tetragonal Sr2ZrTiO6 (I4/m, No. 87), under uniaxial strain of -2.25% in the [110] direction
functional: HSE06
calculated lowest direct band-gap energy E_dir: 4.211 eV

rhombohedral BiRuAl2O6 (R3, No. 146), lattice parameters set to BiRuFe2O6 values
functional: PBEsol
magnetization M: 0.10 μB per atom

tetragonal IrNi2Cu (I4/mmm, No. 139)
functional: MACE-MPA-0 (machine-learned potential)
formation energy: 0.03 eV per atom

cubic KCrF3, pressurized to 4 GPa
functional: PBEsol
magnetization M: 0.80 μB per atom

tetragonal CuSnO2 (P4mm, No. 99)
functional: PBE+D3(BJ)
theoretical density: 5.828 g/cm^3
mean NN distance: 2.032 Å
a-axis lattice constant: 3.847 Å
mean distance between the copper site and the 4 closest atoms: 1.955 Å

HfZr2N3 (C2/m), +2.25% shear strain between [100] and [010]
functional: PBEsol
mean NN distance: 2.239 Å
shortest center-to-vertex distance in the Hf coordination polyhedron: 2.224 Å
maximum first-shell Hf–neighbour separation r_max: 2.257 Å

tetragonal Na2TaNbO6 (P4/mmm, No. 123), under +1.12% shear between [001] and [100]
functional: PBEsol
remark: doubtful
CBM effective mass: 0.40 m_e

MnBi2Te4, isolated sheet
functional: RPBE
magnetization M: 0.71 μB per atom

monoclinic Ta3Nb2VN6 (Pm, No. 6), ε_biax = -2% in the (100) plane
functional: PBE
D(E) averaged from about 0.4 eV below to about 0.4 eV above E_F: 0.118 states/eV per atom
strain energy E_s: 19.29 meV per atom
mean in-plane stress (negative in compression): -14.82 GPa

La2CrNiO6 (Fm-3m)
functional: PBEsol
magnetization M: 0.40 μB per atom

cubic TiCoAl2 (Fm-3m, No. 225)
functional: EAM (force field)
lowest zone-centre optic mode frequency (negative when imaginary): 139.6 cm-1

trigonal CdHg3S2Se2 (P3m1, No. 156), pressurized to 8 GPa
functional: HSE06
calculated band gap: 0.45 eV